Ca-Y compound Ca₈Y [#139], (4 1 1) surface | r²SCAN | surface energy per unit area: 0.59 J/m²
tungsten boride W₂B [#140] | r2SCAN+DMFT at 600 K with a fixed double counting | magnetic-ion share of the DMFT DOS at the gap edge where that share is smaller (0 if gapless or if a wide band sets the gap): 0.00 %
Ta4BeB3 [Amm2] | r²SCAN | bulk modulus B: 275 GPa
Cu2InGaTe4 [I-4] | r2SCAN+rVV10 | bulk modulus B: 55 GPa
perovskite F₃KV | r2SCAN+U | site magnetic moment (max.): 2.26 Bohr magnetons | saturation magnetisation μ_0M_s: 0.00 T | energy advantage of parallel spin alignment over the best alternative arrangement: -37 meV per magnetic atom
mercury chromium oxide HgCr₂O₄ [#227] | derived from the RPA on the spins' coupling (on r2SCAN+U's orbitals) (remark: too small to rank the orders) | ΔE_RPA = E(FM) − E(lowest antiparallel order): -3.7 meV per magnetic atom
GaPS₅Sr₂ [#62], no spin | r2SCAN+rVV10 | density ρ: 3.44 g/cm^3 | atomization energy per atom: 4.28 eV per atom
MnCu4In [P63mc] | r²SCAN | V/N: 13.7 A^3/atom
nickel palladium silicide NiPdSi₂ [#26], (0 1 1) surface, no spin | r²SCAN | surface energy per unit area: 1.64 J/m²
AsCuGa₂Te₂ [#119] | r²SCAN | density ρ: 5.73 g/cm^3 | energy above the lowest-energy combination of other phases: 17 meV/atom | atomization energy per atom: 3.19 eV per atom
Hf2Ga [I4/mcm], (111) surface | r²SCAN | workfunction: 4.00 eV
CMgN₂(011̄2) surface [#166] | r²SCAN | VBM depth below vacuum: 5.67 eV